Computed values

We ran r2SCAN on PtSi3As2 [P1] and found that its energy separation between the two highest valence bands is 0.13 eV.

We ran r²SCAN+rVV10 on monoclinic C14H18Cl3NO2S [P21] and found that its energy separation between the two highest valence bands is 0.08 eV.

When monoclinic O21P6Ta2Zn [P21/c] is calculated with r2SCAN, the energy separation between the two highest valence bands is 0.00 eV.

We ran r2SCAN on orthorhombic BeCd3O4 [Pmn21] and found that its energy separation between the two highest valence bands is 0.02 eV.

We ran r²SCAN+rVV10 on monoclinic C2HCsN8 [Pc] and found that its energy separation between the two highest valence bands is 0.00 eV.

When C16H17ClN2O3 [P-1] is calculated with r²SCAN+rVV10, the energy separation between the two highest valence bands is 0.01 eV.

When orthorhombic AuCl3Fr4 [Cmmm] is calculated with r²SCAN+rVV10, the energy separation between the two highest valence bands is 1.04 eV.

We ran r2SCAN on rhombohedral BaO11P2Ta2 [R-3m] and found that its energy separation between the two highest valence bands is 0.00 eV.